With r²SCAN with spin–orbit coupling, we obtain for electrons in Sr2ScSbO6 [P21/c] a Seebeck coefficient at 900 K (doping 1e+18 per cm³) of -672 μV/K, a Seebeck coefficient at 900 K (doping 1e+19 per cm³) of -474 μV/K, a Seebeck coefficient at 900 K (doping 1e+20 per cm³) of -281 μV/K and a Seebeck coefficient at 900 K (doping 1e+21 per cm³) of -116 μV/K. Calculations on electrons in GaAlSbAs [R3m] with HSE06 with spin–orbit coupling yield a Seebeck coefficient at 900 K (doping 1e+18 per cm³) of -66 μV/K and a Seebeck coefficient at 900 K (doping 1e+19 per cm³) of -106 μV/K. Calculations on electrons in the conduction band of Ba$_{2}$NdNbO$_{6}$ (barium neodymium niobate) [Fm$\bar{3}$m] with HSE yield a Seebeck coefficient at 900 K (doping 1e+18 per cm³) of -760 μV/K, a Seebeck coefficient at 900 K (doping 1e+19 per cm³) of -562 μV/K, a Seebeck coefficient at 900 K (doping 1e+20 per cm³) of -364 μV/K and a Seebeck coefficient at 900 K (doping 1e+21 per cm³) of -167 μV/K. Calculations on holes in Sr(HSeO$_{3}$)$_{2}$ (strontium hydrogen selenite) [P$\bar{1}$] with HSE06 with spin–orbit coupling yield a Seebeck coefficient at 900 K (doping 1e+18 per cm³) of 762 μV/K, a Seebeck coefficient at 900 K (doping 1e+19 per cm³) of 563 μV/K, a Seebeck coefficient at 900 K (doping 1e+20 per cm³) of 365 μV/K and a Seebeck coefficient at 900 K (doping 1e+21 per cm³) of 173 μV/K. Calculations on negative charge carriers (e⁻) in NbBaF₇ [P2₁/m] with HSE06 with spin–orbit coupling (remark: The electrons are so heavy that they may hop rather than move in bands, which the calculation assumes) yield a Seebeck coefficient at 900 K (doping 1e+18 per cm³) of -857 μV/K, a Seebeck coefficient at 900 K (doping 1e+19 per cm³) of -659 μV/K, a Seebeck coefficient at 900 K (doping 1e+20 per cm³) of -460 μV/K and a Seebeck coefficient at 900 K (doping 1e+21 per cm³) of -260 μV/K. Calculations on electrons in the conduction band of ZnAlAsS [R3m] with r²SCAN with spin–orbit coupling yield a Seebeck coefficient at 900 K (doping 1e+18 per cm³) of -443 μV/K, a Seebeck coefficient at 900 K (doping 1e+19 per cm³) of -252 μV/K and a Seebeck coefficient at 900 K (doping 1e+20 per cm³) of -116 μV/K. Calculations on electrons in the conduction band of Sr(BF$_{4}$)$_{2}$ (strontium tetrafluoroborate) [P$\bar{3}$m1] with r²SCAN with spin–orbit coupling yield a Seebeck coefficient at 900 K (doping 1e+18 per cm³) of -598 μV/K, a Seebeck coefficient at 900 K (doping 1e+19 per cm³) of -400 μV/K, a Seebeck coefficient at 900 K (doping 1e+20 per cm³) of -211 μV/K and a Seebeck coefficient at 900 K (doping 1e+21 per cm³) of -74 μV/K. Calculations on holes in CuPtAsS$_{2}$ [Cmc2$_{1}$] with HSE06 with spin–orbit coupling yield a Seebeck coefficient at 900 K (doping 1e+18 per cm³) of -1 μV/K, a Seebeck coefficient at 900 K (doping 1e+19 per cm³) of 200 μV/K, a Seebeck coefficient at 900 K (doping 1e+20 per cm³) of 187 μV/K and a Seebeck coefficient at 900 K (doping 1e+21 per cm³) of 105 μV/K. With HSE06 with spin–orbit coupling, we obtain for holes in CaTe$_{2}$ [I4/mcm] a Seebeck coefficient at 900 K (doping 1e+18 per cm³) of 26 μV/K, a Seebeck coefficient at 900 K (doping 1e+19 per cm³) of 246 μV/K and a Seebeck coefficient at 900 K (doping 1e+20 per cm³) of 148 μV/K. Calculations on electrons in the conduction band of LiCaGaN$_{2}$ [P2$_{1}$/c] with r²SCAN with spin–orbit coupling yield a Seebeck coefficient at 900 K (doping 1e+18 per cm³) of -558 μV/K, a Seebeck coefficient at 900 K (doping 1e+19 per cm³) of -367 μV/K, a Seebeck coefficient at 900 K (doping 1e+20 per cm³) of -217 μV/K and a Seebeck coefficient at 900 K (doping 1e+21 per cm³) of -121 μV/K. With r²SCAN with spin–orbit coupling, we obtain for holes in Sr$_{5}$Mo$_{2}$N$_{7}$ [P$\bar{1}$] (remark: The undoped crystal's own electrons and holes change the coefficient by 10 μV/K or more up to 10¹⁸ per cm³ at 900 K, and the second set's often at heavier doping and lower temperature too. Those values hang on the gap, and on giving electrons and holes the same relaxation time. r2SCAN usually makes a gap too narrow. HSE06 gives these bands a gap of 2.09 eV; The holes are so heavy that they may hop rather than move in bands, which the calculation assumes) a Seebeck coefficient at 900 K (doping 1e+18 per cm³) of 575 μV/K, a Seebeck coefficient at 900 K (doping 1e+19 per cm³) of 504 μV/K, a Seebeck coefficient at 900 K (doping 1e+20 per cm³) of 305 μV/K and a Seebeck coefficient at 900 K (doping 1e+21 per cm³) of 86 μV/K. Calculations on electrons in the conduction band of MgCdSi$_{2}$As$_{4}$ [I$\bar{4}$] with r²SCAN with spin–orbit coupling yield a Seebeck coefficient at 900 K (doping 1e+18 per cm³) of -609 μV/K, a Seebeck coefficient at 900 K (doping 1e+19 per cm³) of -415 μV/K, a Seebeck coefficient at 900 K (doping 1e+20 per cm³) of -244 μV/K and a Seebeck coefficient at 900 K (doping 1e+21 per cm³) of -115 μV/K. Calculations on holes in ScV$_{3}$O$_{9}$ [C2/c] with HSE06 with spin–orbit coupling (remark: The holes are so heavy that they may hop rather than move in bands, which the calculation assumes) yield a Seebeck coefficient at 900 K (doping 1e+18 per cm³) of 840 μV/K, a Seebeck coefficient at 900 K (doping 1e+19 per cm³) of 642 μV/K, a Seebeck coefficient at 900 K (doping 1e+20 per cm³) of 443 μV/K and a Seebeck coefficient at 900 K (doping 1e+21 per cm³) of 244 μV/K. With HSE06 with spin–orbit coupling, we obtain for electrons in MoN2 [P63/mmc] a Seebeck coefficient at 900 K (doping 1e+18 per cm³) of -770 μV/K, a Seebeck coefficient at 900 K (doping 1e+19 per cm³) of -573 μV/K, a Seebeck coefficient at 900 K (doping 1e+20 per cm³) of -375 μV/K and a Seebeck coefficient at 900 K (doping 1e+21 per cm³) of -185 μV/K. With r²SCAN with spin–orbit coupling, we obtain for holes in Y$_{2}$Ti$_{4}$O$_{11}$ [C2/c] (remark: The holes are so heavy that they may hop rather than move in bands, which the calculation assumes) a Seebeck coefficient at 900 K (doping 1e+18 per cm³) of 858 μV/K, a Seebeck coefficient at 900 K (doping 1e+19 per cm³) of 660 μV/K, a Seebeck coefficient at 900 K (doping 1e+20 per cm³) of 462 μV/K and a Seebeck coefficient at 900 K (doping 1e+21 per cm³) of 265 μV/K. Calculations on electrons in the conduction band of HoTe$_{3}$ (holmium tritelluride) [Cmcm] with r²SCAN with spin–orbit coupling (remark: The undoped crystal's own electrons and holes change the coefficient by 10 μV/K or more up to 10²¹ per cm³ at 300 K, up to 10²¹ at 600 K and up to 10²¹ at 900 K, and the second set's often at heavier doping and lower temperature too. Those values hang on the overlap, and on giving electrons and holes the same relaxation time. r2SCAN can close a real gap) yield a Seebeck coefficient at 900 K (doping 1e+18 per cm³) of -9 μV/K, a Seebeck coefficient at 900 K (doping 1e+19 per cm³) of -9 μV/K, a Seebeck coefficient at 900 K (doping 1e+20 per cm³) of -8 μV/K and a Seebeck coefficient at 900 K (doping 1e+21 per cm³) of -6 μV/K. With r²SCAN with spin–orbit coupling, we obtain for electrons in the conduction band of Y$_{3}$GaO$_{6}$ [Cmc2$_{1}$] a Seebeck coefficient at 900 K (doping 1e+18 per cm³) of -546 μV/K, a Seebeck coefficient at 900 K (doping 1e+19 per cm³) of -349 μV/K and a Seebeck coefficient at 900 K (doping 1e+20 per cm³) of -165 μV/K. Calculations on holes in Ca3LaP2N [Immm] with r²SCAN with spin–orbit coupling (remark: The undoped crystal's own electrons and holes change the coefficient by 10 μV/K or more up to 10¹⁸ per cm³ at 900 K, and the second set's often at heavier doping and lower temperature too. Those values hang on the gap, and on giving electrons and holes the same relaxation time. r2SCAN usually makes a gap too narrow. HSE06 gives these bands a gap of 1.41 eV) yield a Seebeck coefficient at 900 K (doping 1e+18 per cm³) of 506 μV/K, a Seebeck coefficient at 900 K (doping 1e+19 per cm³) of 490 μV/K, a Seebeck coefficient at 900 K (doping 1e+20 per cm³) of 295 μV/K and a Seebeck coefficient at 900 K (doping 1e+21 per cm³) of 108 μV/K. With r²SCAN with spin–orbit coupling, we obtain for electrons in Ca5MgSe6 [C2/m] a Seebeck coefficient at 900 K (doping 1e+18 per cm³) of -640 μV/K, a Seebeck coefficient at 900 K (doping 1e+19 per cm³) of -442 μV/K, a Seebeck coefficient at 900 K (doping 1e+20 per cm³) of -248 μV/K and a Seebeck coefficient at 900 K (doping 1e+21 per cm³) of -84 μV/K. With HSE06 with spin–orbit coupling, we obtain for electrons in the conduction band of Ba$_{2}$WO$_{5}$ [Pnma] a Seebeck coefficient at 900 K (doping 1e+18 per cm³) of -735 μV/K, a Seebeck coefficient at 900 K (doping 1e+19 per cm³) of -537 μV/K, a Seebeck coefficient at 900 K (doping 1e+20 per cm³) of -338 μV/K and a Seebeck coefficient at 900 K (doping 1e+21 per cm³) of -131 μV/K. Calculations on holes in BiMgO$_{2}$F [P4mm] with r²SCAN with spin–orbit coupling yield a Seebeck coefficient at 900 K (doping 1e+18 per cm³) of 874 μV/K, a Seebeck coefficient at 900 K (doping 1e+19 per cm³) of 676 μV/K, a Seebeck coefficient at 900 K (doping 1e+20 per cm³) of 478 μV/K and a Seebeck coefficient at 900 K (doping 1e+21 per cm³) of 282 μV/K. With HSE06 with spin–orbit coupling, we obtain for electrons in the conduction band of BiCuMo$_{2}$O$_{8}$ [P1] a Seebeck coefficient at 900 K (doping 1e+18 per cm³) of -789 μV/K, a Seebeck coefficient at 900 K (doping 1e+19 per cm³) of -591 μV/K, a Seebeck coefficient at 900 K (doping 1e+20 per cm³) of -393 μV/K and a Seebeck coefficient at 900 K (doping 1e+21 per cm³) of -196 μV/K. With HSE06 with spin–orbit coupling, we obtain for holes in phase III nitrate of potash a Seebeck coefficient at 900 K (doping 1e+18 per cm³) of 816 μV/K, a Seebeck coefficient at 900 K (doping 1e+19 per cm³) of 618 μV/K, a Seebeck coefficient at 900 K (doping 1e+20 per cm³) of 420 μV/K and a Seebeck coefficient at 900 K (doping 1e+21 per cm³) of 223 μV/K. Calculations on holes in LaRh$_{3}$Si$_{2}$ [P6/mmm] with r²SCAN with spin–orbit coupling (remark: The undoped crystal's own electrons and holes change the coefficient by 10 μV/K or more up to 10²¹ per cm³ at 300 K, up to 10²¹ at 600 K and up to 10²¹ at 900 K, and the second set's often at heavier doping and lower temperature too. Those values, of which some even have their sign reversed, hang on the overlap, and on giving electrons and holes the same relaxation time) yield a Seebeck coefficient at 900 K (doping 1e+18 per cm³) of -2 μV/K, a Seebeck coefficient at 900 K (doping 1e+19 per cm³) of -2 μV/K, a Seebeck coefficient at 900 K (doping 1e+20 per cm³) of -2 μV/K and a Seebeck coefficient at 900 K (doping 1e+21 per cm³) of -1 μV/K.